DFT results

TS for inward diffusion of C at Pd(111), 1.7 C atoms/nm², between its most stable site on the surface and that up to 2.15 Å deep
functional: rev-vdW-DF2
C vibrational frequency (lower of two transverse modes, frozen lattice): 761 1/cm
C vibrational frequency (higher of two transverse modes, frozen lattice): 763 1/cm

subsurface C_i beneath Al/Ni-terminated NiAl(110), 1.4 C atoms/nm², most stable site up to 2.15 Å deep
functional: rev-vdW-DF2
lowest of the three vibrational frequencies of C (host atoms fixed): 419 1/cm
intermediate frequency among the three frozen-host vibrational modes of the carbon atom: 570 1/cm
vibrational wavenumber of C in the frozen host (highest of its three modes): 689 1/cm

carbon atom adsorbed on the Al/Rh termination of RhAl(110), 1.3 C atoms/nm², most stable site
functional: rev-vdW-DF2
lowest of the three vibrational frequencies of C (host atoms fixed): 140 1/cm
intermediate frequency among the three frozen-host vibrational modes of the carbon atom: 587 1/cm
vibrational wavenumber of C in the frozen host (highest of its three modes): 623 1/cm

an extra C atom in amorphous Ru50Ta50, in one cell, at the highest saddle of the easiest endless path, with nearby atoms Ru 2.01, Ta 2.09, Ta 2.10, Ta 2.12, Ru 2.31 Å away
functional: r2SCAN meta-GGA
remark: a learned potential made the glass; no mode is imaginary here, as the unstable one also moves the host
lowest of the three C vibrational frequencies with host atoms fixed: 133 1/cm
partial-Hessian vibrational frequency (only the C atom displaced, middle of three modes): 627 1/cm
vibrational frequency ν_max of C (highest of 3 modes, fixed host): 697 1/cm

TS geometry for migration of atomic carbon into the CoSi2(110) surface terminated by both Co and Si, 1.2 C atoms/nm², between its most stable site up to 2.15 Å deep and that 2.15 to 4.3 Å deep
functional: rev-vdW-DF2
C vibrational frequency (lower of two transverse modes, frozen lattice): 470 1/cm
C vibrational frequency (higher of two transverse modes, frozen lattice): 589 1/cm